Sr4NiPtCu2P4 [Imm2], +1% biaxial strain in the (001) plane by GGA-PBEsol -> strain energy per atom 1.779 meV per atom, direction-averaged in-plane stress σ$_{ip}$ (positive for tension) 1.504 GPa
rhombohedral Sc$_{2}$InAlN$_{4}$ [R$\bar{3}$m, no. 166], (0001) in-plane biaxial strain of -1.5% by GGA-PBEsol -> strain energy per atom 7.970 meV per atom, direction-averaged in-plane stress σ$_{ip}$ (positive for tension) -7.809 GPa
trigonal ZrSnPtS$_{6}$ [P3m1, no. 156], +2.25% shear, axes [1$\bar{1}$00] and [0001] by r²SCAN+D3(BJ) -> strain energy per atom 0.385 meV per atom, shear stress τ 0.248 GPa
zinc blende mercury telluride, (001) in-plane biaxial strain of +1.2% by WC -> strain energy per atom 1.110 meV per atom, direction-averaged in-plane stress σ$_{ip}$ (positive for tension) 0.460 GPa